Calculated properties

| formula | symmetry | functional | average Bader volume per Ba atom [Å3] | average Bader volume per Fe atom [Å3] | average Bader volume per U atom [Å3] | average Bader volume per Se atom [Å3] |
|---|---|---|---|---|---|---|
| Ba3FeUSe6 | R-3c | r2SCAN+rVV10 | 26.9 | 12.0 | 22.3 | 33.3 |